Simulation summary

glassy InGaZnO4, O atom (neighbours Ga at 1.87 Å (which has 4 O), Ga at 2.02 Å (5 O), In at 2.27 Å (6 O), In at 2.45 Å (6 O)), defect-free, melt-quenched sample 4, broadened by 1 eV, energy scale aligned to the experimental peak of ZnO | LAK with a full core hole on r2SCAN geometries (remark: such values missed their lab check; a learned potential made the glass) | rising-edge energy at 0.25 Mb in the O K-edge absorption spectrum 532.31 eV | E_centroid (O K-edge XAS, 528–548 eV) 538.57 eV | energy of the 1st of 2 peaks in the oxygen K-edge X-ray absorption spectrum 534.7 eV | O K-edge XAS peak position (peak 2 of 2) 537.8 eV